{"formula": "Sn2InBiBr8", "sg": "P-1, No. 2", "xc": "r2SCAN+rVV10", "E_f [eV per atom]": -0.8}